Calculated properties

r2SCAN+rVV10 gives the band of the skeletal bend at N bonded to two C, Hf and Si (mixed with the skeletal bend at Si bonded to N and three Si; Hf-N stretch of N bonded to two C, Hf and Si; one mode per cell) at the reacting site after the step Hf(NEtMe)4 → Hf(NEtMe)3* + NEtMe* on clean (100) face of silicon with p(2×2)-ordered buckled dimers (cell covering 1.2 square nanometres) (remark: not checked against measurements; this method's intensities are noisy on Si and Ge, and weak ones by twofold or more; the product may have lower forms) a per-cell infrared absorption intensity for light polarized normal to the surface of 0.0 km/mol.